Computed values

| compound | space group | system | functional | remark | result | experiment |
|---|---|---|---|---|---|---|
| MnPt3O6 | Cmmm | neutral V_O defect (4-fold site), 30-atom host supercell, chemical potentials taken from the elemental phases | AM05 | not the ground state; doubtful: it includes the strain energy of another functional's geometry | defect formation enthalpy ΔH_f 2.63 eV | - |
| MgBiO3 | R-3 | (11-20) surface, 11.1 Å film | DFT-HSE06 | - | nearest-neighbor distance averaged over all atoms 2.009 Å; film thickness (nucleus to nucleus) 9.921 Å; shortest interatomic distance 1.942 Å | - |
| BaScAgS2Se | Cmcm | Co substituting for Ag, 1 in 6 | DFT-r2SCAN | - | a-axis length 4.028 Å; unit-cell parameter b 13.91 Å; cell length c 10.20 Å; average bond length at the dopant site (4 nearest neighbors) 2.344 Å; lattice volume change on a per-atom basis -0.936 % | - |
| Ca2Ir2In | P4/mbm | - | PET-OMAD-S (machine-learned potential) | without LO-TO splitting | highest phonon wavenumber at q = 0 (without LO–TO splitting) 256 cm^-1 | - |
| In3AsSb2 | C2/m | - | DFT-r2SCAN | - | a-axis length 6.081 Å; unit-cell parameter b 5.948 Å; cell length c 18.22 Å; density 6.682 g/cm^3; nearest-neighbor distance averaged over all atoms 2.859 Å; ∠(a, c) of the conventional cell 90.50 degrees | - |
| Ag3Al5 | P2/m | neutral V_Ag defect (next to 6 Ag and 6 Al), simulation box of 32 atoms | DFT-r2SCAN | - | average outward movement of the atoms coordinating the defect site -0.049 Å; greatest distance moved by any host atom 0.069 Å | - |
| SrLa4Se5 (100) surface | I4/mmm | film 8.5 angstroms in thickness | DFT-r2SCAN | - | nearest-neighbor distance averaged over all atoms 3.000 Å; film thickness (nucleus to nucleus) 6.680 Å; shortest interatomic distance 2.943 Å | - |
| BaSr3SeTe3 | Amm2 | - | DFT-r2SCAN | - | V/N 37.5 Å^3/atom | - |
| wurtzite-stannite Ag2ZnSiS4 | - | Ge_Si defect, substituted fraction x = 1/4 | r²SCAN+D3(BJ)-ATM | - | calculated largest gap near E_F 1.702 eV; calculated energy separation between the highest filled and lowest empty states 1.702 eV | undoped Ag2ZnSiS4 (monoclinic, Pc): band gap = 3.28 eV (direct) |
| ZrSe2Cl2 | C2/m | 2D form, 2 layers thick | HSE12 | - | electron affinity 4.05 eV | - |
| Ti3AgS6 | P-31c | neutral Ti_i defect, simulation box of 40 atoms | DFT-r2SCAN | - | DOS within ~0.4 eV of E_F 0.566 states/eV per atom | - |
| TaVB4 (11-20) surface | P6/mmm | film 9.1 angstroms in thickness | DFT (LDA) | - | work function 5.23 eV | - |
| NbW4S10 | Cm | 2D form, 2 layers thick | HSE12s | - | work function 6.04 eV | - |
| Au3Cu2Ge (110) surface | P4/mmm | film 6.6 angstroms in thickness | r²SCAN+SOC | doubtful: it includes the strain energy of another functional's geometry | specific surface energy 0.97 J m⁻² | - |
| YTiIr2Al | I-4m2 | neutral V_Ir defect, 25-atom host supercell, chemical potentials taken from the elemental phases | DFT-HSE06 | doubtful: it includes the strain energy of another functional's geometry | defect formation enthalpy ΔH_f 3.22 eV | - |
| Sr6GeN2 | C2/m | - | PET-OMat-S (machine-learned potential) | - | bulk elastic modulus 29 GPa | - |